Simulation summary

H-Si(111) surface with each top Si atom singly terminated, etch step (*Si)SiHF2 + H2O(g) → *SiH + SiHF2(OH)(g) (H2O breaking the last Si-Si back bond), 1.15 nm² cell by HSE06-D3(BJ)//r²SCAN+rVV10 with a CCSD(T) cluster correction (remark: not checked against measurements) => E_ads = E(surface + reactant) − E(surface) − E(reactant) -0.20 eV, net energy change from isolated reactants to isolated products -1.02 eV, energy of reaction from infinitely separated reactants to surface-bound products prior to desorption -1.20 eV, desorption energy of the gas-phase product 0.18 eV